Computed values

We ran r²SCAN+rVV10 on W3SiO8 (space group Immm) (remark: doubtful: it includes the strain energy of another functional's geometry) and found that its E_mix (ref. SiO2 and WO2, both P42/mnm) is 63.19 meV per atom.
When a neutral Ni-on-Pt antisite (8-fold site) in Pt2Ni3Sn4 (space group P3m1) (36-atom cell, from the pure elements) is calculated with HSE (remark: doubtful: it includes the strain energy of another functional's geometry), the formation energy is 1.22 eV.